{"compound": "tetragonal (P42/nmc) ZrO2 with N on 3.12% of the anion sites and compensating vacancies on 1.56% of the O sites", "system": "clamped to the polar phase's (001) plane at 0% biaxial strain, in its own lowest orientation, Zr32O61N2 cell", "method": "r2SCAN+rVV10", "mean BEC of Zr [e]": 5.40, "mean BEC of O [e]": -2.72, "mean BEC of N [e]": -3.35}
{"compound": "ZrO2 in the monoclinic P21/c phase", "system": "clamped to the polar phase's (011) plane at -1% biaxial strain, in its own lowest orientation", "method": "r2SCAN+rVV10", "mean BEC of Zr [e]": 5.33, "mean BEC of O [e]": -2.66}
{"compound": "50 cat% Zr-doped t-HfO2 (P42/nmc) with dopants filling, one after another, neighboring cation layers normal to the polar-phase a axis", "system": "stress-free, Hf16Zr16O64 cell", "method": "r2SCAN+rVV10", "mean BEC of Zr [e]": 5.40, "mean BEC of Hf [e]": 5.32, "mean BEC of O [e]": -2.68}
{"compound": "tetragonal (P42/nmc) ZrO2 with Se on 1.56% of the anion sites", "system": "stress-free, Zr32O63Se cell", "method": "r2SCAN+rVV10", "remark": "the tetragonal cell is distorted, and is tetragonal only on average; the cell is held, and may deform if free", "mean BEC of Zr [e]": 5.43, "mean BEC of O [e]": -2.73, "mean BEC of Se [e]": -1.85}